First-principles data

DFT (r2SCAN) predicts that O vacancy with added N near the amorphous Al2O3/amorphous InGaZn4O7 interface (at a depth of 2.2 Å in amorphous InGaZn4O7 from interface 1) (remark: one site in one model; not checked against measurements) has a binding energy of N relative to a free N atom (positive if bound), charge state +1 before and after binding of 3.68 eV, a binding energy of N relative to a free N atom (positive if bound), charge state 0 before and after binding of 4.32 eV and a N binding energy with E_F at the conduction band edge of a-InGaZn4O7 (free-atom reference, positive = bound) of 4.62 eV.

scalar-relativistic r2SCAN gives a pair of neutral Si and Au atoms in vacuum (lowest-energy electronic solution found, interaction potential in units of the bare nucleus–nucleus Coulomb energy) (remark: not checked against measurements) a screening function at an interatomic distance of 1.2 Å of 0.00365, a screening function at an interatomic distance of 1.3 Å of 0.00241, a screening function at an interatomic distance of 1.4 Å of 0.00153, a screening function at an interatomic distance of 1.5 Å of 0.000901, a screening function at an interatomic distance of 1.6 Å of 0.000449 and a screening function at an interatomic distance of 1.8 Å of -0.000103.